{"formula": "YBiTe3", "sg": "R3m", "case": "temperature: 300", "xc": "HSE06+D3", "phonon thermal conductivity in the direction of highest conductivity at 300 K from HSE06 Boltzmann transport calculations [W/mK]": 3.37, "average isotopically pure lattice thermal conductivity at 300 K (BTE, HSE06) [W/mK]": 2.87, "4ph share of the total scattering rate of heat-carrying phonons at 300 K (HSE06 phonon BTE) [%]": 6.9, "MFP below which phonons contribute 50% of κ_lat at 300 K (HSE06, BTE) [nm]": 33.9, "lattice contribution to the a-axis thermal conductivity at 300 K (HSE06 + BTE) [W/mK]": 3.37, "κL along b at 300 K (BTE, HSE06) [W/mK]": 3.37}
{"formula": "ZnSnF4", "sg": "P-1", "case": "(001) surface", "xc": "r²SCAN", "VBM depth below vacuum [eV]": 6.1}
{"formula": "CaCd2Te3", "sg": "No. 9", "xc": "r2SCAN+rVV10", "B0 [GPa]": 36}
{"formula": "AgCuAl2S4", "sg": "No. 121", "xc": "BSE on r2SCAN", "S K-edge linear dichroism [Mb]": 0.07, "energy of the first S K-edge peak below the conduction band minimum (BSE) [eV]": -0.9}
{"formula": "ordered LiSn0.5Si0.5S2", "sg": "No. 121", "xc": "r2SCAN+rVV10", "ΔEf [eV per atom]": -1.0}
{"formula": "Cu2ZnSiTe2S2", "sg": "No. 5", "xc": "Boltzmann equation in r2SCAN+rVV10", "fractional contribution of intermode tunnelling to κph at T = 300 K from the phonon Boltzmann equation in r2SCAN [%]": 1.21, "maximum-to-minimum directional phonon thermal conductivity ratio at 300 K from vdW-corrected r²SCAN": 1.08, "κ_lat along the lowest-conductivity axis (T = 300 K, r2SCAN+rVV10) [W/mK]": 5.88, "mode-averaged phonon linewidth normalized by frequency at 300 K in r2SCAN with van der Waals corrections [%]": 2.1, "isotropic average of the lattice thermal conductivity tensor at 300 K (Boltzmann transport, r2SCAN meta-GGA) [W/mK]": 6.14}
{"formula": "ordered GeTe0.5S0.5", "sg": "No. 166", "xc": "r²SCAN", "atomic volume [Å3/atom]": 23}
{"formula": "ZrNb2C3", "sg": "No. 164", "xc": "r²SCAN", "magnetic moment [μ_B/atom]": 0.0}